CuC$_{4}$NH$_{3}$I (P-1, No. 2) was studied in the study of doping limits (r²SCAN+rVV10, against HSE06's band edges), where its upper limit of the Fermi level under n-type doping, measured down from the CBM equals 0.336 eV and its Fermi-level limit for hole doping, measured upward from the top of the valence band equals -0.31 eV.
Within the study of doping limits (r²SCAN, against HSE06's band edges), Ga$_{2}$AlAsTe$_{3}$ (Cm, No. 8) is found to have an upper limit of the Fermi level under n-type doping, measured down from the CBM of 0.12 eV.
AgCu2PSe4 (I-42m) was studied in the study of doping limits (r²SCAN, against HSE06's band edges), where its upper limit of the Fermi level under n-type doping, measured down from the CBM equals 0.809 eV and its Fermi-level limit for hole doping, measured upward from the top of the valence band equals -0.75 eV.
Within the study of doping limits (r²SCAN+rVV10, against HSE06's band edges), Cs$_{2}$Si$_{2}$Se$_{5}$ (C2/c, No. 15) is found to have an upper limit of the Fermi level under n-type doping, measured down from the CBM of 0.85 eV.
ZrSi$_{2}$O$_{6}$ (C2/c, No. 15) was studied in the study of doping limits (r²SCAN, against HSE06's band edges), where its upper limit of the Fermi level under n-type doping, measured down from the CBM equals 0.12 eV, its Fermi-level limit for hole doping, measured upward from the top of the valence band equals 1.22 eV and its min(n-type doping limit below CBM, p-type doping limit above VBM) equals 0.12 eV.
Within the study of doping limits (r²SCAN, against HSE06's band edges), ZnC$_{2}$O$_{4}$ (P2$_{1}$/c, No. 14) is found to have an upper limit of the Fermi level under n-type doping, measured down from the CBM of 1.31 eV and a Fermi-level limit for hole doping, measured upward from the top of the valence band of 1.53 eV.
Within the study of doping limits (r²SCAN, against HSE06's band edges), khibinskite (K$_{2}$ZrSi$_{2}$O$_{7}$) is found to have an upper limit of the Fermi level under n-type doping, measured down from the CBM of 1.08 eV.
Na$_{2}$Zn$_{2}$S$_{3}$ (P2$_{1}$/c, No. 14) was studied in the study of doping limits (r²SCAN, against HSE06's band edges), where its upper limit of the Fermi level under n-type doping, measured down from the CBM equals 0.95 eV.
ordered BeTe$_{0.5}$Se$_{0.5}$ (I-42d, No. 122) was studied in the study of doping limits (r²SCAN+rVV10, against HSE06's band edges), where its upper limit of the Fermi level under n-type doping, measured down from the CBM equals 0.51 eV and its Fermi-level limit for hole doping, measured upward from the top of the valence band equals -0.69 eV.
Mg3Te2Se (Cc) was studied in the study of doping limits (r²SCAN+rVV10, against HSE06's band edges), where its upper limit of the Fermi level under n-type doping, measured down from the CBM equals -0.29 eV, its Fermi-level limit for hole doping, measured upward from the top of the valence band equals 0.33 eV and its min(n-type doping limit below CBM, p-type doping limit above VBM) equals -0.29 eV.
zinc-blende ZnO was studied in the study of doping limits (r²SCAN, against HSE06's band edges), where its upper limit of the Fermi level under n-type doping, measured down from the CBM equals -2.05 eV and its Fermi-level limit for hole doping, measured upward from the top of the valence band equals -0.01 eV.
Within the study of doping limits (r²SCAN+rVV10, against HSE06's band edges), MgHg4Te5 (I-4m2) is found to have an upper limit of the Fermi level under n-type doping, measured down from the CBM of -0.42 eV and a Fermi-level limit for hole doping, measured upward from the top of the valence band of -0.13 eV.
Tl2BaTe2 (R-3m) was studied in the study of doping limits (r²SCAN, against HSE06's band edges), where its upper limit of the Fermi level under n-type doping, measured down from the CBM equals 1.09 eV and its Fermi-level limit for hole doping, measured upward from the top of the valence band equals -0.46 eV.
Li$_{2}$TiN$_{2}$ (P-3m1, No. 164) was studied in the study of doping limits (r²SCAN, against HSE06's band edges), where its upper limit of the Fermi level under n-type doping, measured down from the CBM equals 0.38 eV, its Fermi-level limit for hole doping, measured upward from the top of the valence band equals 0.74 eV and its min(n-type doping limit below CBM, p-type doping limit above VBM) equals 0.38 eV.
LiAgGa$_{2}$S$_{4}$ (Pc, No. 7) was studied in the study of doping limits (r²SCAN, against HSE06's band edges), where its upper limit of the Fermi level under n-type doping, measured down from the CBM equals 1.11 eV, its Fermi-level limit for hole doping, measured upward from the top of the valence band equals 0.36 eV and its min(n-type doping limit below CBM, p-type doping limit above VBM) equals 0.36 eV.
Within the study of doping limits (r²SCAN, against HSE06's band edges), KZnP (P6$_{3}$/mmc, No. 194) is found to have an upper limit of the Fermi level under n-type doping, measured down from the CBM of -0.38 eV, a Fermi-level limit for hole doping, measured upward from the top of the valence band of -0.76 eV and a min(n-type doping limit below CBM, p-type doping limit above VBM) of -0.76 eV.